{"formula": "amorphous InGaZnO4", "case": "In atom (bonded to 5 O; to 6 O without the defect; 2.54 Å from the defect) at an O vacancy holding one H (charge +1; as H on metal; the missing O was bonded to 3 In and 1 Zn; nearest metals Zn at 1.8 Å, In at 2.2 Å, In at 2.3 Å, In at 2.5 Å and Zn at 3.0 Å)", "xc": "r2SCAN meta-GGA", "remark": "not checked against measurements; a learned potential made the glass; without the cell's charged background, about 0.2 eV higher per unit of positive charge; with the core hole its sign may differ", "initial-state contribution to the In 1s binding energy shift from the average over In atoms in the defect-free film [eV]": 0.28, "In 1s binding energy shift in the initial-state approximation, relative to the same atom without the defect [eV]": 0.26}